Simulation summary

the gas-phase protolysis MoH2Cp2 + HCOOH → MoH(HCOO)Cp2 + H2 | ωB97X-D3(BJ) | Mo-O distance (new bond in the first product) 2.12 Å | Mo-O Mayer bond order (new bond in the first product) 0.61 | Hirshfeld charge on the Mo in the first product 0.49 e | H-H distance (new bond in the second product) 0.76 Å | H-H Mayer bond order (new bond in the second product) 1.00
the first intermediate in the aqueous cleavage of the Mo-O bond of MoO2(OH)-OMoO2OH (a cluster model of MoO3) by HO2⁻ (keeping its O-O bond), 3 further explicit waters, etchant at 1 mol/L, a path on which the metal first binds the new group; at this point: with the bond whole and a new group other than water on the metal | B3LYP-D4/C-PCM | Mo-O distance (bond to the leaving group) 1.913 Å